Simulation summary

Formula  System  Functional  Remark  Result
densified SiO2 glass  one NO molecule, at rest in the lowest-energy site of one cell, centered 2.85 Å from the nearest atom of the pristine glass, shortest contact N–O 2.70 Å  r²SCAN+rVV10  the glass is a bond-switching model; the search can miss sites where the gas takes an electron or reacts  Bader charge of the molecule -0.03 e; share of the free molecule's spin that stays on it 0.99; bond length in the molecule 1.168 Å; largest displacement of an atom of the glass 0.04 Å; strain energy of the glass 0.01 eV
porous OSG (SiCOH) with CH3/Si = 2/3 (Si27C18O45H54 cell)  one CO molecule, at rest in the lowest-energy site of one cell, centered 2.96 Å from the nearest atom of the pristine glass, shortest contact O–H 2.93 Å  r²SCAN+rVV10  the glass is a bond-switching model  Bader charge of the molecule 0.00 e; bond length in the molecule 1.136 Å; largest displacement of an atom of the glass 0.20 Å; strain energy of the glass 0.01 eV